Simulation summary

Ba7Ca8NiO32 (P1) by r2SCAN -> theoretical electronic band gap 1.75 eV
Ac4BrO8SbSi2 (P21/m) by HSE06 -> theoretical electronic band gap 2.91 eV
(0001)-oriented Bi2C2Zr3 surface (R-3m) by r2SCAN -> surface energy per unit area 0.05 J/m^2
CoHfP (Pnma) by r2SCAN+rVV10 -> V/N 13.3 Å³ per atom
CaLaAlTiO6 (R3) by r2SCAN -> total magnetic moment per atom 0.00 μ_B/atom
(001)-oriented LuTe3 surface (P21/m) by r2SCAN+D4 -> surface energy per unit area 0.11 J/m^2
(110)-oriented Sb4TiV surface (P4/mcc), slab: large by RPBE -> E_ads(H) from RPBE -0.44 eV, E_ads(N) from RPBE -0.78 eV, hydrogen adsorption energy minus nitrogen adsorption energy calculated with the RPBE functional 0.34 eV
F6H3Ni (P-1) by r2SCAN+U -> modulus of elasticity in shear 6 GPa, elastic modulus 16 GPa
HgCdP4 (P21/c) by r2SCAN+rVV10 -> V/N 23.0 Å³ per atom
AsBiCl3Y (P-3) by DD-r2SCANH with spin-orbit coupling -> theoretical electronic band gap 1.61 eV
wurtzite BeO (P63mc) by r2SCAN -> total magnetic moment per atom 0.00 μ_B/atom
NiAl2GeO6 (P-3m1) by r2SCAN+U -> formation enthalpy -2.43 eV per atom